{"formula": "(1 1 0)-oriented orthorhombic CsPSSe₂ surface", "sg": "Immm", "case": "22.7 Å film", "xc": "SCAN+rVV10", "remark": "doubtful: it includes the strain energy of another functional's geometry", "surface energy per unit area [J m⁻²]": 0.13}
{"formula": "orthorhombic copper(II) metasilicate (CuSiO₃)", "sg": "Pmma", "case": "O-site As (2-fold site), 1 in 24", "xc": "TM", "remark": "not the ground state", "total spin magnetic moment of the cell [Bohr magnetons]": 9, "largest local magnetic moment (spin contribution) [Bohr magnetons]": 0.756}
{"formula": "trirutile-type Bi₂MgO₆", "case": "Bi-site Cr, 1 in 8", "xc": "vdW-DF2", "total spin magnetic moment of the cell [Bohr magnetons]": 0.927, "largest local magnetic moment (spin contribution) [Bohr magnetons]": 0.819}
{"formula": "(1 0 0)-oriented orthorhombic Pt₅Ti surface", "sg": "Cmmm", "case": "3.9 Å film", "xc": "HISS", "work function [eV]": 5.31}
{"formula": "trigonal Co₅Cu₂", "sg": "P3m1", "xc": "DFT (r2SCAN)", "remark": "doubtful: it includes the strain energy of another functional's geometry", "heat of formation [eV atom⁻¹]": 0.06}
{"formula": "orthorhombic B₄Fe₃", "sg": "Immm", "xc": "DFT-PBEsol", "computed band gap [eV]": 0.00}
{"formula": "monoclinic ordered Hf₀.₅Ti₀.₅S₂", "sg": "P2₁", "xc": "DFT-PBEsol", "volume per atom [Å3/atom]": 18.2}
{"formula": "triclinic HfNbSSeTe₂", "sg": "P1", "xc": "rVV10", "remark": "doubtful: the average over energy may be far from the value at the Fermi level itself, and can even change the other way", "DOS near EF (about ±0.4 eV) [states/eV per atom]": 0.522}
{"formula": "IrCu8", "sg": "I4/mmm", "case": "(110) surface, 10.8 Å film", "xc": "rMS-RPBEl", "work function [eV]": 4.33}
{"formula": "Ta6Mo", "sg": "I4/mmm", "case": "Sn substituting for Ta (site 2 of 3), 1 in 30", "xc": "PET-MAD-S 1.6 (machine-learned potential)", "energy of substitution [eV]": -0.13}
{"formula": "ScSiSe3", "case": "sheet", "xc": "DFT-PBEsol", "E_vac − E_CBM [eV]": 4.94}
{"formula": "tetragonal Co₄NiPt₄", "sg": "I4/mmm", "xc": "hybrid DFT (HSE06)", "total magnetic moment per atom [μB/atom]": 1.15}
{"formula": "orthorhombic Ta₁₃W₃", "sg": "Amm2", "case": "neutral interstitial O atom, 32-atom cell", "xc": "DFT (r2SCAN)", "DOS near EF (about ±0.4 eV) [states/eV per atom]": 0.959}
{"formula": "(1 0 0)-oriented monoclinic Pd₂Pt₈Rh surface", "sg": "C2/m", "case": "6.8 Å film", "xc": "WC", "remark": "doubtful: it includes the strain energy of another functional's geometry", "surface energy per unit area [J m⁻²]": 2.25}
{"formula": "monoclinic sodium manganate(VII) (NaMnO₄)", "sg": "P2₁/c", "case": "neutral vacant Na site, 24-atom cell, from the pure elements", "xc": "hybrid DFT (HSE06)", "E_form [eV]": 5.78}
{"formula": "tetragonal CoCr₂", "sg": "I4/mmm", "case": "neutral Cr antisite on the Co site, 27-atom cell", "xc": "rSCAN", "DOS near EF (about ±0.4 eV) [states/eV per atom]": 0.928}
{"formula": "monoclinic MnS₆Ta₂", "sg": "C2/m", "case": "2D sheet, 1 layer", "xc": "rVV10", "average nearest-neighbor distance [Å]": 2.398, "out-of-plane distance between the outermost atoms [Å]": 3.068, "a-axis lattice constant [Å]": 3.406, "lattice constant b [Å]": 17.33}
{"formula": "(0 0 1)-oriented monoclinic Ba₄Bi₂S surface", "sg": "C2/m", "case": "8.4 Å film", "xc": "DFT-PBEsol", "E_vac − E_CBM [eV]": 2.55}
{"formula": "tetragonal Cu₂Ge₄VZr", "sg": "P4mm", "case": "Ge-site Ga (next to 4 Cu and 4 V), 1 in 16", "xc": "r2SCAN+SOC", "remark": "doubtful: it includes the strain energy of another functional's geometry", "energy of substitution [eV]": -0.14}
{"formula": "tetragonal AgAlSe₄Zn₂", "sg": "I4̄2m", "case": "Al-site Ga, 1 in 5", "xc": "AM05", "remark": "doubtful: it includes the strain energy of another functional's geometry", "energy of substitution [eV]": 0.54}
{"formula": "Ti4MoBi", "sg": "C2/m", "case": "(110) surface, 12.9 Å film", "xc": "hybrid DFT (HSE06)", "work function [eV]": 3.87}
{"formula": "tetragonal CoFeNi₄Pt₄", "sg": "P4mm", "xc": "EAM (force field)", "remark": "doubtful: it relaxed to a cell whose proportions differ from the given one's by over 8%", "bulk modulus B [GPa]": 206}
{"formula": "monoclinic SSeTe₂Zn₄", "sg": "Pm", "xc": "LC-ωPBE", "photon energy at which the absorption coefficient reaches 10 μm⁻¹ [eV]": 7.203, "spectral reflectance at 589 nm [%]": 13.00, "index of refraction n for 589 nm light": 2.128, "589 nm extinction coefficient": 0.000, "index of refraction n for 193 nm light": 2.603, "193 nm extinction coefficient": 0.016}
{"formula": "C15 LaRh2", "sg": "Fd-3m", "case": "Pt substituting for Rh, 1 in 16", "xc": "DFT (r2SCAN)", "remark": "doubtful", "DOS near EF (about ±0.4 eV) [states/eV per atom]": 0.560}
{"formula": "(1 0 0)-oriented tetragonal C₂CaRhRu surface", "sg": "I4̄m2", "case": "3.7 Å film", "xc": "r2SCAN+SOC", "DOS near EF (about ±0.2 eV) [states/eV per atom]": 0.311}
{"formula": "trigonal Nb₂Pt₃S₆Se₄", "sg": "P3m1", "case": "neutral Pt antisite on the S site (site 3 of 6), 45-atom cell, from the pure elements", "xc": "SevenNet-0 (machine-learned potential)", "remark": "doubtful: it includes the strain energy of another functional's geometry", "E_form [eV]": 0.76}
{"formula": "Sr2GeO4", "sg": "Fddd", "case": "(010) surface, 13.0 Å film", "xc": "OFR2", "E_vac − E_CBM [eV]": 2.38}
{"formula": "LaYAgZn", "sg": "P4mm", "xc": "rev-vdW-DF2", "DOS near EF (about ±0.4 eV) [states/eV per atom]": 0.939}
{"formula": "orthorhombic Ge₂HfNi₂Zr", "sg": "Pmn2₁", "xc": "DFT (r2SCAN)", "average distance d_avg from Zr to the 16 nearest atoms [Å]": 3.037}
{"formula": "rhombohedral CaF₆Mn", "sg": "R3̄", "case": "Ca-site Cu, 1 in 4", "xc": "r2SCAN+rVV10", "energy of substitution [eV]": 8.09}
{"formula": "(0 1 0)-oriented monoclinic CuNi₃Sn₃ surface", "sg": "Cm", "case": "10.1 Å film", "xc": "DFT (LDA)", "DOS near EF (about ±0.2 eV) [states/eV per atom]": 0.692}
{"formula": "AlIn₈", "case": "film with its surfaces parallel to the (100) planes, about 10 Å thick, with Cd for the outermost In", "xc": "DFT-PBEsol", "average nearest-neighbor distance [Å]": 3.057, "out-of-plane distance between the outermost atoms [Å]": 7.742, "nearest-neighbour distance from a substitution site to the rest of the slab [Å]": 3.041}